Computed values

When a surface W atom (bonded to 10 W, and to B of the adsorbate; level with the adsorbate-free surface's top heavy atom) beside the adsorbed product of the step B2H6 → H* + B2H5* (B2H6 dissociates at its B-H bond) on uncovered (110) face of tungsten (coverage 0.88 per nm²) is calculated with RPBE ΔSCF on r2SCAN+rVV10 geometries (remark: its lab check passed, but had no case like this; the product may have lower forms), the W 4f7/2 binding energy (referenced to the Fermi level, calibrated to one measured line) is 31.14 eV and the W 4f7/2 BE shift from the substrate signal is -0.25 eV.

When a W atom (in C6O5W; bonded to 6 C) of reacted W(CO)6 (split into C6O5W (on Si and Ti) and O (on Si and Ti)) on bare C54-TiSi2(001) (coverage 0.64 per nm²) is calculated with RPBE ΔSCF on r2SCAN+rVV10 geometries (remark: its lab check passed, but had no case like this; the thin slab distorts; the surface is metastable, as it has a lower form; its calibration, in a metal, may not carry over; other products may be lower; less sure for a transition metal in a compound), the W 4f7/2 binding energy (referenced to the Fermi level, calibrated to one measured line) is 31.69 eV.

We ran r2SCAN ΔSCF on r2SCAN+rVV10 geometries on a W atom (in F3W; bonded to 3 F, and to 3 N of the surface) of the adsorbed product of the step WF5* → WF4* + F* (earlier: WF6 dissociates at its bond to F) on bare β-Si3N4(0001) (coverage 0.67 per nm²) (remark: its lab check passed, but had no case like this; the surface is metastable, as it has a lower form; its calibration, in a metal, may not carry over; the product may have lower forms; less sure, as electrons probably drifted into a level that the hole pulls down; less sure for a transition metal in a compound) and found that its W 4f7/2 BE (vs. E_vac of the adsorbate-free surface, one-point calibration to experiment) is 40.86 eV.

We ran RPBE ΔSCF on r2SCAN+rVV10 geometries on a W atom (in C12H30N4W; bonded to 4 N, and to N of the surface) of reacted W(NtBu)2(NMe2)2 (split into C10H24N3W (on N and Ta) and C2H6N (on Ta)) on bare cubic TaN(100), distorted (coverage 0.65 per nm²) (remark: its lab check passed, but had no case like this; the thin slab distorts; the surface is metastable, as it has a lower form; the slab is probably too thin, so it may be 0.4 eV off; its calibration, in a metal, may not carry over; other products may be lower; less sure for a transition metal in a compound) and found that its W 4f7/2 binding energy (referenced to the Fermi level, calibrated to one measured line) is 32.44 eV.

When a W atom (bonded to 6 C) of intact adsorbed W(CO)6 on monoclinic HfO2 (-111) surface after fluorination (18.3 × 10¹⁴ F atoms/cm²) (coverage 0.76 per nm²) is calculated with r2SCAN ΔSCF on r2SCAN+rVV10 geometries (remark: its lab check passed, but had no case like this; the surface is metastable, as it has a lower form; its calibration, in a metal, may not carry over; a bond of the surface opens; less sure for a transition metal in a compound), the W 4f7/2 BE (vs. E_vac of the adsorbate-free surface, one-point calibration to experiment) is 37.99 eV.

We ran r2SCAN ΔSCF on r2SCAN+rVV10 geometries on a W atom (bonded to 4 N, and to Ir of the surface) of intact adsorbed W(NtBu)2(NMe2)2 on uncovered (111) face of iridium (coverage 0.63 per nm²) (remark: its lab check passed, but had no case like this; its calibration, in a metal, may not carry over; less sure for a transition metal in a compound) and found that its W 4f7/2 binding energy (referenced to the Fermi level, calibrated to one measured line) is 32.53 eV.

We ran PBEsol ΔSCF on r2SCAN geometries on a W atom (bonded to 1 O at 2.31 Å and 10 W at 2.58 to 3.25 Å; bonded to the added O; 2.2 Å into the electrode from the electrode's outer plane) at interstitial O (2.5 Å into the electrode from the electrode's outer plane) in a stack of monoclinic HfO2(010) sandwiched between W(110) electrodes (remark: atoms' shifts narrowly missed their lab check; one small model of the interface) and found that its W 4f7/2 BE (vs. EF, calibrated to one measured line) is 31.37 eV, its W 4f core-level shift relative to the mean binding energy inside the defect-free electrode is 0.28 eV, its W 4f core-level shift in the initial-state approximation, relative to the average for atoms inside the electrode in the absence of the defect is 0.32 eV and its contribution of final-state effects to the tungsten 4f XPS shift from the mean peak position inside the electrode of the defect-free system is -0.04 eV.

When a W atom (bonded to 1 O at 2.16 Å and 8 W at 2.63 to 3.20 Å; 3.2 Å from the defect's centre; in the electrode's outer plane) at a W vacancy (in the electrode's outer plane) in a stack of W(110)/a-SiO2/W(110) stack with 1.8 extra O atoms per nm² is calculated with LAK ΔSCF on r2SCAN geometries (remark: atoms' shifts narrowly missed their lab check; one small model of the interface; the stack has a lower, rebuilt form), the W 4f7/2 BE (vs. EF, calibrated to one measured line) is 30.94 eV and the W 4f core-level shift relative to the mean binding energy inside the defect-free electrode is -0.24 eV.